DFT results

S on C's site next to interstitial F in 4H-SiC (P63mc) (4H polytype, charge +1, Cs symmetry, atom: the defect's F, with 3 Si, 1 S and 5 C as neighbours) was studied in DFT (r2SCAN) (remark: further local modes may be missing), where its largest eigenvalue of the on-site force-constant matrix (all other atoms held fixed) equals 14.1 eV/Å², its middle eigenvalue of the on-site force-constant matrix with all other atoms held fixed equals 14.0 eV/Å² and its on-site force constant along the softest direction (all other atoms fixed) equals 13.6 eV/Å². A H$_\text{i}$-Mo$_\text{W}$ pair in 2H-WSe$_{2}$ (2H polytype, at the measured lattice, charge +1, Cs symmetry, atom: the defect's H, with 3 W as neighbours) was studied in DFT (r2SCAN), where its largest eigenvalue of the on-site force-constant matrix (all other atoms held fixed) equals 6.76 eV/Å², its middle eigenvalue of the on-site force-constant matrix with all other atoms held fixed equals 6.70 eV/Å², its on-site force constant along the softest direction (all other atoms fixed) equals 2.31 eV/Å² and its H − D isotopic difference in harmonic zero-point vibrational energy (ZPVE) equals 63 meV.